Calculated properties

Cl1 Mn1 S2 Sb1 [No. 62], (0 1 0)-oriented surface, t_film = 5.7 Å; r²SCAN (remark: not the ground state); electron affinity (EA): 4.6 eV
HBiSe2O6, neutral O vacancy (site 5 of 6) in a sheet, 30-atom cell; HSE06; theoretical largest spacing between adjacent energy levels near the Fermi level: 3.322 eV; theoretical E_gap (HOMO-LUMO): 3.322 eV